1. 4H-silicon carbide, H–O defect pair (H_i–O_i), in its lowest form at each charge: HSE06 (remark: not checked against measurements) hydrostatic strain-induced shift in formation energy for charge state q = -1 at ΔV/V = -1.5%, with E_F at the valence band maximum 275 meV, hydrostatic strain-induced shift in formation energy for charge state q = -1 at ΔV/V = +1.5%, with E_F at the valence band maximum -268 meV, formation enthalpy change of the defect in charge state -1 with +2% equibiaxial strain in the (001) plane, Fermi energy at the valence-band edge -846 meV, ΔE_form (-1% strain, uniaxial stress ∥ [100], q = -1, E_F at VBM, most stable orientation) -37 meV, ΔE_form (+1% strain, uniaxial stress ∥ [100], q = -1, E_F at VBM, most stable orientation) -245 meV
2. monoclinic hafnia, C–vacancy defect pair (C_O–V_O), in its lowest form at each charge: HSE06 (remark: not checked against measurements) ΔE_f (q = 0) at a hydrostatic volume change ΔV/V_0 = -1.5% 95 meV, ΔE_f (q = 0) at a hydrostatic volume change ΔV/V_0 = +1.5% -80 meV, ΔE_form (-2% biaxial strain, (001) plane, q = 0) 70 meV, ΔE_form (+2% biaxial strain, (001) plane, q = 0) -118 meV, change in defect formation energy at -1% strain under uniaxial stress along [100], charge state 0 31 meV, change in defect formation energy at +1% strain under uniaxial stress along [100], charge state 0 -31 meV
3. anatase (titania), Fe replacing Ti (Fe_Ti), in its lowest form at each charge: HSE06 (remark: the supercell may bias an open shell's anisotropy; not checked against measurements) hydrostatic strain-induced shift in formation energy for charge state q = -1 at ΔV/V = -1.5%, with E_F at the valence band maximum 34 meV, formation enthalpy change of the defect in charge state -1 with -2% equibiaxial strain in the (001) plane, Fermi energy at the valence-band edge 130 meV, change in defect formation energy at -1% strain under uniaxial stress along [100], charge state -1, Fermi level at the VBM 29 meV
4. gold in Fm-3m, Rh at a substitutional site (Rh_Au): PBEsol (remark: this method missed its lab check) ΔE^f (hydrostatic, ΔV/V_0 = -1.5%) -61 meV, ΔE^f (hydrostatic, ΔV/V_0 = +1.5%) 57 meV, formation energy shift under -2% in-plane biaxial strain on (111) -54 meV, formation energy shift under +2% in-plane biaxial strain on (111) 56 meV, change in defect formation energy at -1% strain under uniaxial stress along [100] -1 meV, change in defect formation energy at +1% strain under uniaxial stress along [100] 2 meV
5. hcp Co in P63/mmc, Nb on Co's site: RPBE (remark: this method missed its lab check) ΔE^f (hydrostatic, ΔV/V_0 = -1.5%) 111 meV, ΔE^f (hydrostatic, ΔV/V_0 = +1.5%) -107 meV, formation energy shift under -2% in-plane biaxial strain on (001) 224 meV, formation energy shift under +2% in-plane biaxial strain on (001) -211 meV, change in defect formation energy at -1% strain under uniaxial stress along [100] 31 meV, change in defect formation energy at +1% strain under uniaxial stress along [100] -30 meV
6. hcp ruthenium metal in P63/mmc, Si at a substitutional site (Si_Ru): PBEsol (remark: this method missed its lab check) ΔE^f (hydrostatic, ΔV/V_0 = -1.5%) -31 meV, ΔE^f (hydrostatic, ΔV/V_0 = +1.5%) 25 meV, formation energy shift under -2% in-plane biaxial strain on (001) -124 meV, formation energy shift under +2% in-plane biaxial strain on (001) 51 meV, change in defect formation energy at -1% strain under uniaxial stress along [100] -22 meV, change in defect formation energy at +1% strain under uniaxial stress along [100] 12 meV
7. IGZO in P2/m, W–vacancy defect pair (W_In–V_Zn), with its cations ordered, in its lowest form at each charge: HSE06 (remark: not checked against measurements) hydrostatic strain-induced shift in formation energy for charge state q = +1 at ΔV/V = -1.5%, with E_F at the valence band maximum -55 meV, hydrostatic strain-induced shift in formation energy for charge state q = +1 at ΔV/V = +1.5%, with E_F at the valence band maximum 21 meV, formation enthalpy change of the defect in charge state +1 with -2% equibiaxial strain in the (001) plane, Fermi energy at the valence-band edge -242 meV, formation enthalpy change of the defect in charge state +1 with +2% equibiaxial strain in the (001) plane, Fermi energy at the valence-band edge 160 meV, change in defect formation energy at -1% strain under uniaxial stress along [100], charge state +1, Fermi level at the VBM 8 meV, change in defect formation energy at +1% strain under uniaxial stress along [100], charge state +1, Fermi level at the VBM -16 meV
8. alpha-gallium(III) nitride, Pd replacing Ga (Pd_Ga), in its lowest form at each charge: HSE06 (remark: not checked against measurements) hydrostatic strain-induced shift in formation energy for charge state q = +1 at ΔV/V = -1.5%, with E_F at the valence band maximum 88 meV, hydrostatic strain-induced shift in formation energy for charge state q = +1 at ΔV/V = +1.5%, with E_F at the valence band maximum -85 meV, formation enthalpy change of the defect in charge state +1 with -2% equibiaxial strain in the (001) plane, Fermi energy at the valence-band edge 370 meV, formation enthalpy change of the defect in charge state +1 with +2% equibiaxial strain in the (001) plane, Fermi energy at the valence-band edge -239 meV, ΔE_form (-1% strain, uniaxial stress ∥ [100], q = +1, E_F at VBM, most stable orientation) 97 meV, ΔE_form (+1% strain, uniaxial stress ∥ [100], q = +1, E_F at VBM, most stable orientation) -30 meV
9. L12 scandium trialuminide in Pm-3m, Zr replacing Al (Zr_Al): PBEsol (remark: not checked against measurements) ΔE^f (hydrostatic, ΔV/V_0 = -1.5%) 112 meV, ΔE^f (hydrostatic, ΔV/V_0 = +1.5%) -108 meV, strain-induced change in formation energy for the most favourable defect orientation, (001) biaxial strain of -2% 149 meV, strain-induced change in formation energy for the most favourable defect orientation, (001) biaxial strain of +2% -277 meV, strain-induced shift in formation energy for the lowest-energy defect orientation, uniaxial stress along [100], -1% strain 30 meV, strain-induced shift in formation energy for the lowest-energy defect orientation, uniaxial stress along [100], +1% strain -77 meV
10. boron nitride in F-43m, C–O defect pair (C_N–O_N), in its lowest form at each charge: HSE06 (remark: not checked against measurements) hydrostatic strain-induced shift in formation energy for charge state q = +1 at ΔV/V = -1.5%, with E_F at the valence band maximum 94 meV, hydrostatic strain-induced shift in formation energy for charge state q = +1 at ΔV/V = +1.5%, with E_F at the valence band maximum -95 meV, change in defect formation energy at -2% biaxial strain in the (001) plane, most favorable orientation, charge state +1, Fermi level at the VBM 181 meV, change in defect formation energy at +2% biaxial strain in the (001) plane, most favorable orientation, charge state +1, Fermi level at the VBM -86 meV, ΔE_form (-1% strain, uniaxial stress ∥ [110], q = +1, E_F at VBM, most stable orientation) 52 meV, ΔE_form (+1% strain, uniaxial stress ∥ [110], q = +1, E_F at VBM, most stable orientation) -21 meV
11. zinc-blende SiGe in F-43m, interstitial Cu, an ordered alloy, in its lowest form at each charge: HSE06 (remark: not checked against measurements) hydrostatic strain-induced shift in formation energy for charge state q = +1 at ΔV/V = -1.5%, with E_F at the valence band maximum 64 meV, hydrostatic strain-induced shift in formation energy for charge state q = +1 at ΔV/V = +1.5%, with E_F at the valence band maximum -60 meV, formation enthalpy change of the defect in charge state +1 with -2% equibiaxial strain in the (001) plane, Fermi energy at the valence-band edge 206 meV, formation enthalpy change of the defect in charge state +1 with +2% equibiaxial strain in the (001) plane, Fermi energy at the valence-band edge 66 meV, change in defect formation energy at -1% strain under uniaxial stress along [110], charge state +1, Fermi level at the VBM 96 meV, change in defect formation energy at +1% strain under uniaxial stress along [110], charge state +1, Fermi level at the VBM 15 meV
12. alpha-Al2O3 in R-3c, N on O's site next to N on O's site, in its lowest form at each charge: HSE06 (remark: not checked against measurements) ΔE_f (q = 0) at a hydrostatic volume change ΔV/V_0 = -1.5% 92 meV, ΔE_f (q = 0) at a hydrostatic volume change ΔV/V_0 = +1.5% -94 meV, ΔE_form (-2% biaxial strain, (001) plane, q = 0) 346 meV, ΔE_form (+2% biaxial strain, (001) plane, q = 0) -339 meV, ΔE_form (-1% strain, uniaxial stress ∥ [100], q = 0, most stable orientation) 20 meV, ΔE_form (+1% strain, uniaxial stress ∥ [100], q = 0, most stable orientation) -87 meV
13. sinoite (disilicon dinitride oxide), vacancy–H defect pair (V_O–H_i), in its lowest form at each charge: HSE06 (remark: not checked against measurements) hydrostatic strain-induced shift in formation energy for charge state q = -1 at ΔV/V = -1.5%, with E_F at the valence band maximum -50 meV, hydrostatic strain-induced shift in formation energy for charge state q = -1 at ΔV/V = +1.5%, with E_F at the valence band maximum 63 meV, formation enthalpy change of the defect in charge state -1 with -2% equibiaxial strain in the (001) plane, Fermi energy at the valence-band edge -234 meV, formation enthalpy change of the defect in charge state -1 with +2% equibiaxial strain in the (001) plane, Fermi energy at the valence-band edge 269 meV, change in defect formation energy at -1% strain under uniaxial stress along [100], charge state -1, Fermi level at the VBM -100 meV, change in defect formation energy at +1% strain under uniaxial stress along [100], charge state -1, Fermi level at the VBM 87 meV
14. α-quartz GeO2 in P3121, F on O's site, in its lowest form at each charge: HSE06 (remark: not checked against measurements) hydrostatic strain-induced shift in formation energy for charge state q = -1 at ΔV/V = -1.5%, with E_F at the valence band maximum 4 meV, hydrostatic strain-induced shift in formation energy for charge state q = -1 at ΔV/V = +1.5%, with E_F at the valence band maximum -4 meV, formation enthalpy change of the defect in charge state -1 with -2% equibiaxial strain in the (001) plane, Fermi energy at the valence-band edge 46 meV, formation enthalpy change of the defect in charge state -1 with +2% equibiaxial strain in the (001) plane, Fermi energy at the valence-band edge -61 meV, ΔE_form (-1% strain, uniaxial stress ∥ [100], q = -1, E_F at VBM, most stable orientation) 6 meV, ΔE_form (+1% strain, uniaxial stress ∥ [100], q = -1, E_F at VBM, most stable orientation) -20 meV
15. quartz (silicon dioxide) in P3221, Si vacancy (V_Si), in its lowest form at each charge: HSE06 (remark: depends on the cell's size; not checked against measurements) ΔE_f (q = 0) at a hydrostatic volume change ΔV/V_0 = -1.5% -57 meV, ΔE_f (q = 0) at a hydrostatic volume change ΔV/V_0 = +1.5% 68 meV, ΔE_form (-2% biaxial strain, (001) plane, q = 0) 94 meV, ΔE_form (-1% strain, uniaxial stress ∥ [100], q = 0, most stable orientation) -75 meV, ΔE_form (+1% strain, uniaxial stress ∥ [100], q = 0, most stable orientation) -107 meV
16. hafnium orthosilicate in I41/amd, Bi replacing Hf (Bi_Hf), in its lowest form at each charge: HSE06 (remark: not checked against measurements) hydrostatic strain-induced shift in formation energy for charge state q = -1 at ΔV/V = -1.5%, with E_F at the valence band maximum 320 meV, hydrostatic strain-induced shift in formation energy for charge state q = -1 at ΔV/V = +1.5%, with E_F at the valence band maximum -314 meV, formation enthalpy change of the defect in charge state -1 with -2% equibiaxial strain in the (001) plane, Fermi energy at the valence-band edge 595 meV, formation enthalpy change of the defect in charge state -1 with +2% equibiaxial strain in the (001) plane, Fermi energy at the valence-band edge -540 meV, change in defect formation energy at -1% strain under uniaxial stress along [100], charge state -1, Fermi level at the VBM 136 meV, change in defect formation energy at +1% strain under uniaxial stress along [100], charge state -1, Fermi level at the VBM -132 meV
17. β-Si3N4 in P63/m, Si on N's site next to interstitial H, in its lowest form at each charge: HSE06 (remark: the pair may not be bound; not checked against measurements) hydrostatic strain-induced shift in formation energy for charge state q = +2 at ΔV/V = -1.5%, with E_F at the valence band maximum 436 meV, hydrostatic strain-induced shift in formation energy for charge state q = +2 at ΔV/V = +1.5%, with E_F at the valence band maximum -434 meV, formation enthalpy change of the defect in charge state +2 with -2% equibiaxial strain in the (001) plane, Fermi energy at the valence-band edge 1440 meV, formation enthalpy change of the defect in charge state +2 with +2% equibiaxial strain in the (001) plane, Fermi energy at the valence-band edge -1528 meV, ΔE_form (-1% strain, uniaxial stress ∥ [100], q = +2, E_F at VBM, most stable orientation) 213 meV, ΔE_form (+1% strain, uniaxial stress ∥ [100], q = +2, E_F at VBM, most stable orientation) -217 meV
18. fcc nickel, Hf at a substitutional site (Hf_Ni): RPBE (remark: this method missed its lab check) ΔE^f (hydrostatic, ΔV/V_0 = -1.5%) 161 meV, ΔE^f (hydrostatic, ΔV/V_0 = +1.5%) -154 meV, formation energy shift under -2% in-plane biaxial strain on (111) 316 meV, formation energy shift under +2% in-plane biaxial strain on (111) -282 meV, change in defect formation energy at -1% strain under uniaxial stress along [100] 30 meV, change in defect formation energy at +1% strain under uniaxial stress along [100] -30 meV
19. fcc rhodium metal, Si at a substitutional site (Si_Rh): PBEsol (remark: this method missed its lab check) ΔE^f (hydrostatic, ΔV/V_0 = -1.5%) -43 meV, ΔE^f (hydrostatic, ΔV/V_0 = +1.5%) 39 meV, formation energy shift under -2% in-plane biaxial strain on (111) -115 meV, formation energy shift under +2% in-plane biaxial strain on (111) 44 meV, change in defect formation energy at -1% strain under uniaxial stress along [100] -16 meV, change in defect formation energy at +1% strain under uniaxial stress along [100] 5 meV
20. diamond cubic silicon in Fd-3m, Ni at a substitutional site (Ni_Si), in its lowest form at each charge: HSE06 hydrostatic strain-induced shift in formation energy for charge state q = +1 at ΔV/V = -1.5%, with E_F at the valence band maximum -64 meV, hydrostatic strain-induced shift in formation energy for charge state q = +1 at ΔV/V = +1.5%, with E_F at the valence band maximum 58 meV, ΔE_form (+1% strain, uniaxial stress ∥ [110], q = +1, E_F at VBM, most stable orientation) -4 meV
21. beta-Ga2O3 in C2/m, Re on Ga's site, in its lowest form at each charge: HSE06 (remark: the supercell may bias an open shell's anisotropy; not checked against measurements) hydrostatic strain-induced shift in formation energy for charge state q = +2 at ΔV/V = -1.5%, with E_F at the valence band maximum 76 meV, hydrostatic strain-induced shift in formation energy for charge state q = +2 at ΔV/V = +1.5%, with E_F at the valence band maximum -76 meV, formation enthalpy change of the defect in charge state +2 with -2% equibiaxial strain in the (001) plane, Fermi energy at the valence-band edge 105 meV, formation enthalpy change of the defect in charge state +2 with +2% equibiaxial strain in the (001) plane, Fermi energy at the valence-band edge 58 meV, change in defect formation energy at -1% strain under uniaxial stress along [100], charge state +2, Fermi level at the VBM -13 meV, change in defect formation energy at +1% strain under uniaxial stress along [100], charge state +2, Fermi level at the VBM 15 meV
22. θ-copper dialuminide in I4/mcm, Cr replacing Cu (Cr_Cu): PBEsol (remark: not checked against measurements) ΔE^f (hydrostatic, ΔV/V_0 = -1.5%) 22 meV, ΔE^f (hydrostatic, ΔV/V_0 = +1.5%) -22 meV, formation energy shift under -2% in-plane biaxial strain on (001) 107 meV, formation energy shift under +2% in-plane biaxial strain on (001) -96 meV, change in defect formation energy at -1% strain under uniaxial stress along [100] 16 meV, change in defect formation energy at +1% strain under uniaxial stress along [100] -15 meV
23. rutile stannic oxide in P42/mnm, Zn replacing Sn (Zn_Sn), in its lowest form at each charge: HSE06 (remark: the supercell may bias an open shell's anisotropy; not checked against measurements) hydrostatic strain-induced shift in formation energy for charge state q = -1 at ΔV/V = -1.5%, with E_F at the valence band maximum 56 meV, hydrostatic strain-induced shift in formation energy for charge state q = -1 at ΔV/V = +1.5%, with E_F at the valence band maximum -64 meV, formation enthalpy change of the defect in charge state -1 with -2% equibiaxial strain in the (001) plane, Fermi energy at the valence-band edge 123 meV, formation enthalpy change of the defect in charge state -1 with +2% equibiaxial strain in the (001) plane, Fermi energy at the valence-band edge -159 meV, change in defect formation energy at -1% strain under uniaxial stress along [100], charge state -1, Fermi level at the VBM 16 meV, change in defect formation energy at +1% strain under uniaxial stress along [100], charge state -1, Fermi level at the VBM -15 meV
24. C-type scandia, Zr replacing Sc (Zr_Sc), in its lowest form at each charge: HSE06 (remark: not checked against measurements) hydrostatic strain-induced shift in formation energy for charge state q = +1 at ΔV/V = -1.5%, with E_F at the valence band maximum 31 meV, hydrostatic strain-induced shift in formation energy for charge state q = +1 at ΔV/V = +1.5%, with E_F at the valence band maximum -28 meV, change in defect formation energy at -2% biaxial strain in the (001) plane, most favorable orientation, charge state +1, Fermi level at the VBM 110 meV, change in defect formation energy at +2% biaxial strain in the (001) plane, most favorable orientation, charge state +1, Fermi level at the VBM 43 meV, ΔE_form (-1% strain, uniaxial stress ∥ [110], q = +1, E_F at VBM, most stable orientation) 22 meV, ΔE_form (+1% strain, uniaxial stress ∥ [110], q = +1, E_F at VBM, most stable orientation) 8 meV
25. rock-salt TiC in Fm-3m, Sn on Ti's site: PBEsol (remark: not checked against measurements) ΔE^f (hydrostatic, ΔV/V_0 = -1.5%) 167 meV, ΔE^f (hydrostatic, ΔV/V_0 = +1.5%) -163 meV, formation energy shift under -2% in-plane biaxial strain on (001) 355 meV, formation energy shift under +2% in-plane biaxial strain on (001) -332 meV, change in defect formation energy at -1% strain under uniaxial stress along [100] 71 meV, change in defect formation energy at +1% strain under uniaxial stress along [100] -69 meV
26. ordered Hf0.5Zr0.5O2 in Pc, Cu replacing Hf (Cu_Hf), an ordered alloy, in its lowest form at each charge: HSE06 (remark: the supercell may bias an open shell's anisotropy; not checked against measurements) hydrostatic strain-induced shift in formation energy for charge state q = -1 at ΔV/V = -1.5%, with E_F at the valence band maximum -28 meV, hydrostatic strain-induced shift in formation energy for charge state q = -1 at ΔV/V = +1.5%, with E_F at the valence band maximum 22 meV, formation enthalpy change of the defect in charge state -1 with -2% equibiaxial strain in the (001) plane, Fermi energy at the valence-band edge -133 meV, formation enthalpy change of the defect in charge state -1 with +2% equibiaxial strain in the (001) plane, Fermi energy at the valence-band edge 40 meV, change in defect formation energy at -1% strain under uniaxial stress along [100], charge state -1, Fermi level at the VBM -25 meV, change in defect formation energy at +1% strain under uniaxial stress along [100], charge state -1, Fermi level at the VBM 13 meV
27. hexagonal lanthana, Al–F defect pair (Al_La–F_O), in its lowest form at each charge: HSE06 (remark: the supercell may bias an open shell's anisotropy; unreliable, as a carrier is only weakly bound; not checked against measurements) ΔE_f (q = 0) at a hydrostatic volume change ΔV/V_0 = -1.5% -20 meV, ΔE_f (q = 0) at a hydrostatic volume change ΔV/V_0 = +1.5% -6 meV, ΔE_form (-2% biaxial strain, (001) plane, q = 0) -367 meV, ΔE_form (+2% biaxial strain, (001) plane, q = 0) 221 meV, ΔE_form (-1% strain, uniaxial stress ∥ [100], q = 0, most stable orientation) -52 meV, ΔE_form (+1% strain, uniaxial stress ∥ [100], q = 0, most stable orientation) -6 meV
28. cubic Y2O3 in Ia-3, F on O's site next to F on O's site, in its lowest form at each charge: HSE06 (remark: the supercell may bias an open shell's anisotropy; not checked against measurements) hydrostatic strain-induced shift in formation energy for charge state q = -1 at ΔV/V = -1.5%, with E_F at the valence band maximum 144 meV, hydrostatic strain-induced shift in formation energy for charge state q = -1 at ΔV/V = +1.5%, with E_F at the valence band maximum -145 meV, change in defect formation energy at -2% biaxial strain in the (001) plane, most favorable orientation, charge state -1, Fermi level at the VBM 136 meV, change in defect formation energy at +2% biaxial strain in the (001) plane, most favorable orientation, charge state -1, Fermi level at the VBM -251 meV, ΔE_form (-1% strain, uniaxial stress ∥ [110], q = -1, E_F at VBM, most stable orientation) 13 meV, ΔE_form (+1% strain, uniaxial stress ∥ [110], q = -1, E_F at VBM, most stable orientation) -62 meV
29. B1 magnesia, B–B defect pair (B_Mg–B_Mg), in its lowest form at each charge: HSE06 (remark: not checked against measurements) hydrostatic strain-induced shift in formation energy for charge state q = +2 at ΔV/V = -1.5%, with E_F at the valence band maximum 97 meV, hydrostatic strain-induced shift in formation energy for charge state q = +2 at ΔV/V = +1.5%, with E_F at the valence band maximum -108 meV, change in defect formation energy at -2% biaxial strain in the (001) plane, most favorable orientation, charge state +2, Fermi level at the VBM 176 meV, change in defect formation energy at +2% biaxial strain in the (001) plane, most favorable orientation, charge state +2, Fermi level at the VBM -221 meV, ΔE_form (-1% strain, uniaxial stress ∥ [110], q = +2, E_F at VBM, most stable orientation) 34 meV, ΔE_form (+1% strain, uniaxial stress ∥ [110], q = +2, E_F at VBM, most stable orientation) -11 meV
30. 3C-elemental silver, Pt at a substitutional site (Pt_Ag): PBEsol (remark: this method missed its lab check) ΔE^f (hydrostatic, ΔV/V_0 = -1.5%) -28 meV, ΔE^f (hydrostatic, ΔV/V_0 = +1.5%) 28 meV, formation energy shift under -2% in-plane biaxial strain on (111) -14 meV, formation energy shift under +2% in-plane biaxial strain on (111) 67 meV, change in defect formation energy at -1% strain under uniaxial stress along [100] -1 meV, change in defect formation energy at +1% strain under uniaxial stress along [100] 5 meV
31. C in Fd-3m, In on C's site, in its lowest form at each charge: HSE06 hydrostatic strain-induced shift in formation energy for charge state q = +1 at ΔV/V = -1.5%, with E_F at the valence band maximum 699 meV, hydrostatic strain-induced shift in formation energy for charge state q = +1 at ΔV/V = +1.5%, with E_F at the valence band maximum -683 meV, change in defect formation energy at -2% biaxial strain in the (001) plane, most favorable orientation, charge state +1, Fermi level at the VBM 1639 meV, change in defect formation energy at +2% biaxial strain in the (001) plane, most favorable orientation, charge state +1, Fermi level at the VBM -1444 meV, ΔE_form (-1% strain, uniaxial stress ∥ [110], q = +1, E_F at VBM, most stable orientation) 409 meV
32. FeSi-type cobalt monosilicide, P replacing Si (P_Si): PBEsol (remark: a doubtful electronic state; not checked against measurements) ΔE^f (hydrostatic, ΔV/V_0 = -1.5%) -19 meV, ΔE^f (hydrostatic, ΔV/V_0 = +1.5%) 18 meV, formation energy shift under -2% in-plane biaxial strain on (001) -42 meV, formation energy shift under +2% in-plane biaxial strain on (001) 17 meV, change in defect formation energy at -1% strain under uniaxial stress along [100] -7 meV, change in defect formation energy at +1% strain under uniaxial stress along [100] 4 meV